Computed values

With r²SCAN, we obtain for polar orthorhombic (Pca21) Hf0.5Zr0.5O2 with Gd on 3.12% of the cation sites and Ta on 3.12% of the cation sites (stress-free, one quasi-random Hf15Zr15GdTaO64 cell) (remark: not checked against measurements) an average high-frequency dielectric constant ε∞ of 4.88.